Simulation summary

Calculations on the reaction Pt(Cp)* → Pt(cyclo[CCHCHCHCH])* + H* on Pt(111) with harmonic transition-state theory on rev-vdW-DF2 (remark: this method missed its lab check on barriers; an adsorbate's ring lies on the surface, and has nearly left its metal; the barrier may be too low, as DFT didn't follow the whole path) yield a log10 of the reverse rate constant in s⁻¹ at 300 °C, per site at unit coverages of 9.0.
Calculations on the SiH2I2* → SiHI2* + H* step on Si-terminated Mo3Si(110) at a N(CH3)2 precoverage of 3.7 nm⁻² (in-plane cell area 1.35 nm²) with harmonic transition-state theory on RPBE//rev-vdW-DF2 (remark: the layer rearranges into a higher form than its reference, and a lower one may exist; the search may have missed a lower arrangement of the layer) yield a log10 of the reverse rate constant in s⁻¹ at 300 °C, per site at unit coverages of 9.8.
With harmonic transition-state theory on optB88-vdW//rev-vdW-DF2, we obtain for the reaction SiC(CH3)(NCH3)2* → Me-amd* + Si* on Ni/Si-terminated NiSi(010) (axes b < a < c) (Me-amd: N,N'-dimethylacetamidinate) (remark: the same calculation in rev-vdW-DF2 missed its lab check on barriers) a log10 of the reverse rate constant in s⁻¹ at 300 °C, per site at unit coverages of 1.0.
Calculations on the reaction RuO(chd)* → Ru(chd)* + O* on Ru(10-11) (chd: 1,3-cyclohexadiene) with harmonic transition-state theory on r²SCAN+rVV10//rev-vdW-DF2 (remark: the same calculation in rev-vdW-DF2 missed its lab check on barriers; an adsorbate's ring lies on the surface, and has nearly left its metal) yield a log10 of the reverse rate constant in s⁻¹ at 300 °C, per site at unit coverages of 6.8.
With harmonic transition-state theory on RPBE//rev-vdW-DF2, we obtain for the reaction CH3CH2OH* → CH3CHOH* + H* on Rh(111) precovered with 3.0 CH2CHCH2 per nm² (1.01 nm² cell) a log10 of the reverse rate constant in s⁻¹ at 300 °C, per site at unit coverages of 8.7.
Calculations on the elementary step Al(CH3)3F* + * → Al(CH3)2F* + CH3* on Mo(321) with harmonic transition-state theory on r²SCAN+rVV10//rev-vdW-DF2 (remark: the same calculation in rev-vdW-DF2 missed its lab check on barriers) yield a log10 of the reverse rate constant in s⁻¹ at 300 °C, per site at unit coverages of 0.1.
With harmonic transition-state theory on RPBE//rev-vdW-DF2, we obtain for the reaction Al(C2H5)2(acac)* → Al(C2H5)(acac)* + C2H5* on Al/Cu-terminated θ-CuAl2(101) (acac: acetylacetonate) (remark: the saddle has no imaginary mode on a rigid slab; the surface itself rearranges; the barrier may be too low, as DFT didn't follow the whole path; the barrier may be far too high, as the path may not begin at the reactant's lowest pose) a log10 of the reverse rate constant in s⁻¹ at 300 °C, per site at unit coverages of -3.5 and a log10 of the fraction of gas-phase collisions with the surface that lead to reaction at 300 °C of -24.1.
With harmonic transition-state theory on rev-vdW-DF2, we obtain for loss of CH3CH(CH2)CH3 from cyclopentadienyl Al(CH3CH(CH2)CH3)2(Cp)* to give Al(CH3CH(CH2)CH3)(Cp)* and CH3CH(CH2)CH3* on the Al termination of Ni2Al3(10-11) (remark: this method missed its lab check on barriers) a log10 of the reverse rate constant in s⁻¹ at 300 °C, per site at unit coverages of 5.1 and a log10 of the fraction of gas-phase collisions with the surface that lead to reaction at 300 °C of 0.0.
Calculations on the dissociation of adsorbed AlH(CH3)2 into adsorbed Al(CH3)2 and H on CH2CHCH2-precovered Al/Ni-terminated NiAl(110) (3.2 CH2CHCH2/nm²) (in-plane cell area 0.94 nm²) with harmonic transition-state theory on RPBE//rev-vdW-DF2 (remark: the layer rearranges into a lower form than its reference) yield a log10 of the reverse rate constant in s⁻¹ at 300 °C, per site at unit coverages of 8.9.
Calculations on Cl–H bond scission in HCl* to give Cl* and H* on Si-terminated tetragonal WSi2(112) in the presence of 12.1 preadsorbed F per nm² (in-plane cell area 1.24 nm²) with harmonic transition-state theory on optB88-vdW//rev-vdW-DF2 (remark: the same calculation in rev-vdW-DF2 missed its lab check on clean surfaces' barriers; the surface itself rearranges; the layer rearranges into a higher form than its reference, and a lower one may exist; the layer has a lower arrangement that the search missed; the search may have missed a lower arrangement of the layer; may include a further rebuilding of the surface; the saddle is mainly another motion than the bond's breaking) yield a log10 of the reverse rate constant in s⁻¹ at 300 °C, per site at unit coverages of -2.1.
Calculations on the reaction Hf(CH3)2Cp2* → Hf(CH2)(CH3)Cp2* + H* on Hf/N-terminated HfN(100) with harmonic transition-state theory on r²SCAN+rVV10//rev-vdW-DF2 (remark: the same calculation in rev-vdW-DF2 missed its lab check on barriers; the barrier may be too low, as DFT didn't follow the whole path) yield a log10 of the reverse rate constant in s⁻¹ at 300 °C, per site at unit coverages of -3.1 and a log10 of the fraction of gas-phase collisions with the surface that lead to reaction at 300 °C of -2.5.